Simulation summary

Calculations on Fe2V2O7 (C2/c) with DFT-r2SCAN yield a ⟨d⟩ from the Fe site to its 5 NNs of 1.990 Å.